Calculated properties

manganese aluminum boride MAB phase (space group Cmmm), Sn substituting for Al, 1 in 5; r2SCAN; density of states within about 0.4 eV of the Fermi level 0.426 states/eV per atom
Cu<sub>6</sub>MnPt<sub>2</sub> (100) (space group C2/m), 5.3 Å film; LDA (remark: not the ground state); density of states within about 0.2 eV of the Fermi level 0.418 states/eV per atom; spin polarisation near the Fermi level -15.70 %; largest spin moment on one atom 3.570 μB
Ge<sub>4</sub>MoRu (space group P2<sub>1</sub>/m); PBEsol; volume 15.3 Å³ per atom
TaRuAu (space group I4mm), (110) surface, 4.7 Å film; N12; work function 4.54 eV
AlIn<sub>2</sub>Rh (space group Pnma); PBEsol; density 7.801 g/cm³; mean distance to the nearest neighbour 2.580 Å; lattice constant a 6.896 Å; mean distance from In to its 12 nearest neighbours 3.064 Å; mean distance from Al to its 12 nearest neighbours 3.108 Å
HfTa3Mn8 (space group P3m1); AM05 (remark: doubtful: the result may owe much to the strain of another method's geometry); spin polarisation near the Fermi level 21.34 %; largest spin moment on one atom 1.307 μB
Cs<sub>2</sub>H<sub>2</sub>Pd (001) (space group Pnnm), 8.1 Å film; optB88-vdW; electron affinity 1.76 eV
Al<sub>2</sub>LaSc<sub>2</sub> (space group P4/mbm); HISS+SOC; density of states within about 0.2 eV of the Fermi level 0.570 states/eV per atom
ordered Hf<sub>0.5</sub>Zr<sub>0.5</sub>S<sub>1.75</sub>Se<sub>0.25</sub> (space group P3m1), P substituting for S (site 1 of 7), 1 in 28; HSE06+D3(BJ) (remark: doubtful: a hybrid seldom loses a moment, so this one has probably kept a false state from its start); calculated widest gap near the Fermi level 1.056 eV; calculated gap between filled and empty levels 0.000 eV; net spin moment of the cell 0.000 μB; largest spin moment on one atom 0.000 μB
Fe<sub>2</sub>MoPt<sub>3</sub> (space group P4/mmm); OFR2; net moment 1.13 μB per atom
ordered LaSe<sub>0.5</sub>S<sub>0.5</sub>Te<sub>2</sub> (space group Amm2), 2D form, 1 layer; LDA (remark: doubtful: it includes the strain energy of another functional's geometry); energy of formation -1.27 eV per atom
La2Al2Ge (space group Cmcm), neutral La vacancy (12-fold site), 30-atom cell, from the pure elements; r2SCAN; defect formation energy 3.86 eV